Calculated properties

Task: estimate the r2SCAN+rVV10 with HSE06 band edges result for monoclinic Ba3As14(011) on top of orthorhombic ZnAs(001).
Answer: valence-band offset (Ba3As14 minus ZnAs) -0.56 eV and conduction-band offset (Ba3As14 minus ZnAs) 0.24 eV

Q: What does r2SCAN+rVV10 with HSE06 band edges give for half-Heusler TmNiSb(110) on top of hexagonal K3Bi(10-10) (remark: 4f levels left out; this method missed its lab check)?
A: The valence-band offset (TmNiSb minus K3Bi) is 0.53 eV.

Q: What does DFT-HSE06 give for cubic InAs(100) on top of cubic ZnTe(100), fit 2?
A: The valence-band offset (InAs minus ZnTe) is -0.16 eV.

Q: What does r2SCAN+rVV10 give for tetragonal CuGaSe2(110) on top of cubic SiGe(110) (remark: not checked against measurements)?
A: The valence-band offset (CuGaSe2 minus SiGe) is -0.34 eV and the conduction-band offset (CuGaSe2 minus SiGe) is -0.45 eV.

Task: estimate the r2SCAN+rVV10 with HSE06 band edges result for cubic CsPbF3(100) on top of cubic SrSe(100).
Answer: valence-band offset (CsPbF3 minus SrSe) -0.82 eV and conduction-band offset (CsPbF3 minus SrSe) -1.17 eV

Q: What does r2SCAN+rVV10 with HSE06 band edges give for trigonal BiPO4(10-10) on top of cubic AlAs(110)?
A: The valence-band offset (BiPO4 minus AlAs) is -3.10 eV and the conduction-band offset (BiPO4 minus AlAs) is -0.17 eV.

Task: estimate the r2SCAN+rVV10 with HSE06 band edges result for orthorhombic BaAu2P4(001) on top of cubic LaAlO3(110).
Answer: valence-band offset (BaAu2P4 minus LaAlO3) 3.01 eV and conduction-band offset (BaAu2P4 minus LaAlO3) -1.10 eV

Q: What does r2SCAN+rVV10 with HSE06 band edges give for hexagonal BeO(0001)A on top of orthorhombic perovskite YScO3(110)?
A: The valence-band offset (BeO minus YScO3) is -0.77 eV and the conduction-band offset (BeO minus YScO3) is 2.53 eV.

Q: What does r2SCAN+rVV10 with HSE06 band edges give for P-3m1 ZrSe2(0001) on Pnnm Bi2O2S(110) (remark: this method missed its lab check)?
A: The valence-band offset (ZrSe2 minus Bi2O2S) is -0.08 eV and the conduction-band offset (ZrSe2 minus Bi2O2S) is -0.45 eV.

Task: estimate the DFT-HSE06 result for tetragonal CdGeAs2(101) on top of tetragonal AgInS2(101), fit 2 (remark: this method missed its lab check).
Answer: valence-band offset (CdGeAs2 minus AgInS2) 0.31 eV and conduction-band offset (CdGeAs2 minus AgInS2) -0.69 eV

Task: estimate the r2SCAN+rVV10 with HSE06 band edges result for cubic PbTiO3(100) on top of cubic perovskite KMgH3(100).
Answer: valence-band offset (PbTiO3 minus KMgH3) -0.50 eV and conduction-band offset (PbTiO3 minus KMgH3) -1.42 eV

Task: estimate the r2SCAN+rVV10 with HSE06 band edges result for rhombohedral Bi2Te3(0001) on top of orthorhombic AlGaN2(100) [wurtzite (11-20)].
Answer: valence-band offset (Bi2Te3 minus AlGaN2) 0.91 eV and conduction-band offset (Bi2Te3 minus AlGaN2) -3.39 eV

Q: What does r2SCAN+rVV10 with HSE06 band edges give for rhombohedral RbDyO2(10-14) on top of rhombohedral Bi2Te3(0001) (remark: 4f levels left out)?
A: The valence-band offset (RbDyO2 minus Bi2Te3) is -0.02 eV and the conduction-band offset (RbDyO2 minus Bi2Te3) is 4.94 eV.

Task: estimate the r2SCAN+rVV10 with HSE06 band edges result for tetragonal PbTiO3(100) on top of rhombohedral BiI3(01-12) (remark: this method missed its lab check).
Answer: valence-band offset (PbTiO3 minus BiI3) 0.09 eV and conduction-band offset (PbTiO3 minus BiI3) 1.13 eV

Q: What does r2SCAN+rVV10 with HSE06 band edges give for half-Heusler ZrCoBi(110) on top of cubic antiperovskite Sr3BiN(110) (remark: this method missed its lab check)?
A: The valence-band offset (ZrCoBi minus Sr3BiN) is -0.52 eV and the conduction-band offset (ZrCoBi minus Sr3BiN) is 0.15 eV.

Task: estimate the r2SCAN+rVV10 with HSE06 band edges result for cubic C(110) on top of tetragonal CdZnTe2(100) [zincblende (110)] (remark: this method missed its lab check).
Answer: valence-band offset (C minus CdZnTe2) -0.33 eV